First-principles data

Q: What does RPBE give for the (112̄6) face of Mn₃CrSe₆ in R3̄, #148?
A: The adsorption energy of atomic hydrogen at the GGA-RPBE level is 0.35 eV.

Task: estimate the RPBE result for the (011) face of MnP-type palladium monogermanide in Pnma, #62.
Answer: adsorption energy of atomic hydrogen at the GGA-RPBE level 0.028 eV, CO adsorption energy (RPBE) -0.27 eV and ΔE(*H) − ΔE(*CO) (GGA-RPBE) 0.30 eV